First-principles data

## Ti at the fcc Cu Σ17(410)[001] symmetric tilt grain boundary, substituting on the most compressed Cu site, one solute atom per 0.79 nm²
DFT-r2SCAN results
remark: this method missed its lab check
energy change on moving the solute from a substitutional site in bulk Cu to the segregation site: 0.58 eV